Calculated properties

crystal	symmetry	system	method	remark	result
As3SeS2Cl3	R3	-	rVV10	-	hole conductivity effective mass (directional harmonic mean) 0.904 m₀; arithmetic mean of the Voigt and Reuss shear moduli 16.43 GPa; VRH Young's modulus 42.20 GPa; max. Γ phonon freq. (computed cell) 309.2 cm-1; ΔE_mix vs. P3m1 AsSeCl and P3m1 AsSCl 0.521 meV atom⁻¹; polycrystalline Poisson's ratio ν (Hill average) 0.284
UNi4Zn	F-43m	neutral U vacancy, 24-atom cell	HSE06 hybrid DFT	-	electronic density of states near the Fermi level (within about 0.4 eV) 0.604 states/eV per atom
YNi2Cu4	I4/mmm	(101) surface, 7.6 Å film	DFT (PBEsol)	-	electronic density of states near the Fermi level (within about 0.2 eV) 0.656 states/eV per atom
Zn2CdSTe2	I-4m2	(100) slab, 8.4 Å thick	r2SCAN meta-GGA	-	surface energy 0.27 J/m^2
InPdCa2	P4/mmm	neutral calcium antisite on the palladium site (Ca_Pd), calculated in a cell of 32 atoms	r2SCAN meta-GGA	-	average outward breathing displacement of the defect's nearest neighbours 0.216 Å; maximum host-atom displacement Δr_max 0.217 Å
Zn6S5Te	C2	-	HSE06 hybrid DFT	-	average volume per atom 21.3 Å^3/atom
Nb3TaY2Ge4	C222	-	DFT (PBEsol)	doubtful: it relaxed to a cell whose proportions differ from the given one's by over 8%	average volume per atom 19.0 Å^3/atom
CuCo4	I4/m	(101) slab, 8.9 Å thick	HSE06 hybrid DFT	-	work function 3.94 eV